compound & space group & case & method & remark & result \\
\hline
sublimation 1/2 Al2(NMe2)4(Me)2(s) → AlC5H15N2(g) & - & molecular crystal, space group P21/c, 4 formula units per primitive cell, hypothetical packing copied from the Ga analogue, an ordered model of a disordered crystal & rev-vdW-DF2 & this method missed its lab check on differences between like compounds; this functional's sublimation energies depend on the pseudopotentials & solid-to-gas enthalpy change at 298 K 150.8 kJ/mol \\
SiO2 on a Si(001) substrate (model #3) & - & Si dangling bond (backed by three Si, a centre of the Pb family) with added O near the interface, 0.9 Å into the Si from interface 1 & HISS & one site in one model; the site was built around H, so may be tight; a lower structure may be missing; the passivant also bonds to other atoms; includes a wider rearrangement of the stack; not checked against measurements & O binding energy at fixed charge state q = +1 (free-atom reference, positive = bound) 7.82 eV; binding energy Eb with respect to a free O atom (EF at the Si VBM, Eb > 0 if bound) 7.82 eV \\
a-HfO2/1L-MoS2 heterostructure & - & Hf atom (bonded to 5 O at 1.94 to 2.55 Å and 1 S at 2.92 Å; 2.0 Å from the defect's centre; 1.4 Å into the amorphous HfO2 from the interface) at an O dangling bond (backed by two Hf) (charge -1; 1.2 Å into the amorphous HfO2 from the interface) in a stack & HSE06 ΔSCF on HSE06+D3(BJ) geometries & atoms' shifts narrowly missed their lab check; one small model of the interface; the frozen core made Hf's shifts 21% too large in test molecules & Hf 4f chemical shift relative to the same atom in the absence of the defect -0.72 eV \\
surface-fluorinated (-111)-oriented monoclinic HfO2 (fluorine areal density 18.3 nm⁻²) & - & surface Hf atom (bonded to 4 F and 4 O; 2.2 Å below the adsorbate-free surface's top heavy atom) beside intact adsorbed PH3, coverage 0.76 per nm² & r²SCAN+rVV10 & the surface is metastable, as it has a lower form; a bond of the surface opens & min. Hf-F bond distance 1.90 Å; longest Hf–F bond 2.22 Å; min. Hf-O bond distance 2.10 Å; longest Hf–O bond 2.40 Å \\
oxygen vacancy near the a-HfO2/a-SiO2 interface (model 2) & - & 5.3 Å into the amorphous SiO2 from interface 1, total charge 0, reaction: Si-Si + H2 → Si-H + H-Si & HISS & one path at one site in one model; not checked against measurements & activation barrier in the forward direction 1.98 eV; ETS − EFS 3.26 eV; EFS − EIS -1.28 eV \\
rutile (101) TiO2/ZrO2 SL & - & 1 and 3 cation planes in turn, stress-free, space group Pc, the ideal rutile cell's axes & r²SCAN+rVV10 & not checked against measurements; the cell is polar, so this may be a frozen ferroelectric's response; undoped rutile TiO2 comes out much too soft & ionic polarization calculated from formal charges 8.6 μC cm⁻² \\
wurtzite GaN with Ca on 12.5% of the cation sites and Ge on 12.5% of the cation sites & - & stress-free, one quasi-random Ga36Ca6Ge6N48 cell & r²SCAN+rVV10 & - & average Born effective charge of Ga perpendicular to the c axis 2.68 e; mean Z*33 of Ga (3 ∥ c) 2.78 e; average Born effective charge of Ge perpendicular to the c axis 3.13 e; mean Z*33 of Ge (3 ∥ c) 3.17 e; average Born effective charge of Ca perpendicular to the c axis 2.16 e; mean Z*33 of Ca (3 ∥ c) 2.21 e \\
α-quartz SiO2(10-10) with 7.6 vicinal silanols per nm², after replacing 5.3 OH per nm² by F & - & reaction OH(surface) + HF(g) → F(surface) + H2O(g), 1.31 nm² cell & HSE06//r²SCAN+rVV10 & not checked against measurements & integral reaction energy at this coverage, averaged from zero coverage -0.22 eV; average ΔE of reaction over the coverage range from 2.3 per nm² to the present coverage -0.23 eV \\
reaction NiCp(NO)* → Ni(cyclo[CCHCHCHCH])(NO)* + H* on Al-terminated NiAl(100) & - & - & harmonic transition-state theory on r²SCAN+rVV10//rev-vdW-DF2 & the same calculation in rev-vdW-DF2 missed its lab check on barriers; it probably has a faster way to split & log10 of the probability of reaction per surface impingement from the gas at 300 °C 0.0 \\
(0001) face of bare ruthenium & - & ordered monolayer of the alkyne C12H5F17 (R-C≡CH → RCC* + ½ H2, R = 1H,1H,2H,2H-perfluorodecyl), 2.27 molecules per nm², 1 per cell & rev-vdW-DF2 & not checked against measurements & reaction energy per molecule relative to the uncoated surface and gas-phase molecules (negative = favorable) -3.19 eV; ΔE_rxn per unit area (vs uncoated surface + gas, negative if exothermic) -7.2 eV/nm²; bare-surface work function Φ0 5.34 eV \\
Al0.75Sc0.25N with 2.08% of anion sites occupied by As, in the layered hexagonal form held flat & - & stress-free, one quasi-random Al36Sc12N47As cell & DFT (PBEsol) & not checked against measurements & energy relative to the wurtzite-type (B4) structure 124.8 meV per formula unit \\
pristine monoclinic ZrO2(-111) & - & C atom (bonded to 3 H and Ga; one of 2 alike) of intact adsorbed GaMe3, coverage 0.75 per nm² & PBEsol ΔSCF on r²SCAN+rVV10 geometries & not checked against measurements & C 1s BE shift relative to C coordinated to 3 H and one Ga in trimethylgallium (TMG) vapor -1.06 eV \\
clean Si0.5Ge0.5(001)-2×1 & - & band of the twist of SiH2 bonded to two Si (mixed with the wag of SiH2 bonded to two Si; rock of SiH3 bonded to Si; one mode per cell) at the reacting site after the step Si2H6(g) → Si2H5* + H* (at the two atoms of one dimer (bare Si and bare Si)), 2.5 nm² cell & DFT (PBEsol) & not checked against measurements; the product may have lower forms & IR intensity per cell with the field normal to the surface 11 km/mol \\
GaAs (gallium monoarsenide) & - & tungsten-for-gallium substitution, neutral, 1 unpaired electron, 1e20 defects/cm³ & HSE06 (partly with r²SCAN force constants) + T-matrix and Boltzmann transport & the same calculation in r2SCAN missed its lab check; leaves out scattering by the defect's spin or reorientation; from a small supercell, whose images affect the defect strongly; the force constants are rough & average inverse relaxation time for phonon-defect scattering at 0.5 THz (force-constant change ΔK only) 0.038 ns⁻¹; average inverse relaxation time for phonon-defect scattering at 1 THz (force-constant change ΔK only) 0.60 ns⁻¹; average inverse relaxation time for phonon-defect scattering at 1.5 THz (force-constant change ΔK only) 3.5 ns⁻¹; average inverse relaxation time for phonon-defect scattering at 2 THz (force-constant change ΔK only) 17 ns⁻¹; average inverse relaxation time for phonon-defect scattering at 3 THz (force-constant change ΔK only) 56 ns⁻¹; average inverse relaxation time for phonon-defect scattering at 4 THz (force-constant change ΔK only) 4.0 ns⁻¹ \\
alpha-aluminium trifluoride & No. 167 & calcium-for-aluminum substitution & HSE06 hybrid DFT & not checked against measurements & zero-phonon transition energy for electron capture by the q = 0 defect 9.30 eV; lattice reorganization energy λ (e⁻ capture, initial q = 0) 2.67 eV; ⟨ħω⟩ (e⁻ capture, initial q = 0) 70 meV; Huang–Rhys factor S (lower bound, electron capture, q = 0) 38.2; configuration-coordinate crossing-point barrier for electron capture by the 0 charge state 4.12 eV; PL band maximum ħω_max for radiative capture of a CBM electron in charge state 0 6.63 eV \\
cubic BN (boron nitride) & No. 216 & vacant boron site, net spin 2 μB at charge +1 and 3 μB at charge 0, in a metastable form at charge +1 & DD-r²SCAN & may be a broken-symmetry spin state; such values missed their lab check & photoluminescence linewidth at 0 K for recombination of a conduction-band electron with the defect in charge state +1 0.49 eV \\